Calculated properties

PBEsol run on Ba₃ZrSn₂O₉ [P-3m1] finished: ρ = 6.869 g/cm³, mean nearest-neighbour distance = 2.239 Å, unit-cell edge length a = 5.863 Å, lattice parameter c = 7.183 Å, ⟨dNN⟩ (Zr site, 6-fold coordination) = 2.079 Å
LDA run on Sc₂GaAlO₆ [Cm] finished: ρ = 4.614 g/cm³, mean nearest-neighbour distance = 1.897 Å, unit-cell edge length a = 11.46 Å, cell parameter along the b axis = 3.073 Å, lattice parameter c = 5.790 Å, interaxial angle β in the conventional cell = 94.24 deg